DFT results

DFT (r2SCAN) predicts that the (01$\bar{1}$2) face of Ta$_3$O (R$\bar{3}$c) has an electron work function of 4.0 eV.